Simulation summary

Si0.5Ge0.5(100)-(2×1), with one F on each dimer atom, etch step (*Ge)GeF3 → *GeF + GeF2(g) (GeF2 leaving; once the site has reacted with 2 F2), 1.22 nm² cell by r2SCAN+rVV10 (remark: this method missed its lab check on barriers; one random arrangement of the alloy; other bonds change too) → E$_a$ 1.23 eV, reverse reaction barrier with an intermediate as the initial state 0.83 eV, effective activation energy E$_a$,eff (largest uphill climb from any state to a later one, desorption included) 1.56 eV